{"compound": "SrPbZr2S6", "space_group": "Pmc21", "method": "PBEsol, at 300 K with vibrations", "volume at 300 K with vibrations by PBEsol [Å³ per atom]": 23.12}
{"compound": "Hf2O2S4Sn", "space_group": "P-3m1", "method": "r²SCAN+rVV10", "volume [Å³/atom]": 19}
{"compound": "SrMgSbF", "space_group": "P4/nmm", "method": "r²SCAN", "theoretical least direct gap [eV]": 1.56}
{"compound": "MnTi2Cl6", "space_group": "P-31m", "method": "r²SCANh", "volume [Å³/atom]": 24}
{"compound": "Ce2Mg15Ni2", "space_group": "Cmmm", "method": "r²SCAN", "magnetic moment [μB/atom]": 0.1}
{"compound": "AgPt2Sm2", "space_group": "P4/mbm", "method": "PBE", "volume [Å³/atom]": 23}
{"compound": "AsCl3MnNa4", "space_group": "P4/nmm", "method": "PBE", "magnetic moment [μB/atom]": 0.0}
{"compound": "magnesium acetylide (MgC2)", "space_group": "P42/mnm", "method": "HSE06", "volume [Å³/atom]": 13}